Simulation summary

Calculations on AuSi in Cmcm with r2SCAN yield a bulk modulus of 65 GPa.

With Meep, on r2SCAN, we obtain for Fe2Co3Ge in P-3m1, no. 164 a wire-grid extinction ratio at 365 nm of 32.5 dB and a wire-grid transmittance at 365 nm of 67 %.

With strained cells' levels (r2SCAN, without spin-orbit coupling), we obtain for ZrSnSe4 in Imm2, no. 44 (temperature: 600, bands: hse06, carriers: holes, doping: 19) a holes' deformation potential of 1.5 eV.

Calculations on murdochite-type Ni6MnO8 with Boltzmann equation in r2SCAN+U (remark: without scattering by spins) yield a ratio of the best direction's lattice thermal conductivity to the worst's at 300 K by the Boltzmann equation in r2SCAN+U of 1.00, a lattice thermal conductivity in r2SCAN+U at 300 K in the worst direction of 16.7 W/(m K) and a mean lattice thermal conductivity at 300 K by the Boltzmann equation in r2SCAN+U of 16.74 W/(m K).